Calculated properties

According to ωB97M-V/SMD//B3LYP-D4 with no outer waters and a literature proton hydration energy, the dissociation of aqueous [SnCl$_{2}$(OH)$_{2}$(H$_{2}$O)$_{2}$] into H⁺ and [SnCl$_{2}$(OH)$_{3}$(H$_{2}$O)]⁻ (remark: this method missed its lab check; the method's mean absolute error on like measurements is 4.1 log units) has a pKa (25 °C) of 0.2 and a ΔG° of reaction at 25 °C of 1.4 kJ mol⁻¹.
At the B3LYP-D4/C-PCM level, the third intermediate in the aqueous cleavage of the Si-N bond of Si(NHSiH3)2F-NHSiH3 (a cluster model of silicon nitride) by water (helped by NH4⁺) (3 further explicit waters, etchant at 1 mol/L, associative path; at this point: adduct) shows a d(Si–N) for the bond to the leaving group of 1.714 Å, a new-bond length d(Si–O) of 1.863 Å and an angle between the newly bound group and the leaving group at the reaction center of 90 degrees.
At the transition-state theory on r2SCAN+rVV10 level, the reaction [C5H14NSi]* + Si2Cl6 → Cl* + [C5H14NSi]Si(SiCl3)Cl2* at a full inhibitor layer of (dimethylamino)trimethylsilane (bound by SiMe3(NMe2) → SiC5H14N* + ½ H2; 2.0 per nm²) on bare W(110) (1.48 nm² cell, gas at 10 Pa) (remark: not checked against measurements; an unconfirmed saddle; with estimated vibrations) shows a log₁₀ of the Arrhenius prefactor for the surface reaction starting from the adsorbed state, in s⁻¹, at 400 °C of 11.8 and a log10(k/s⁻¹) from the adsorbed state at 400 °C of 3.9.
At the r2SCAN-D4//ωB97X-D3(BJ) level, the product complex of the gas-phase ligand exchange AlCl3 + Al(N(CH3)2)3 → Al(N(CH3)2)Cl2 + Al(N(CH3)2)2Cl (singlet) (remark: not checked against measurements) shows an enthalpy minus the summed enthalpies of the isolated reactants, all at 298 K of -290.1 kJ mol⁻¹.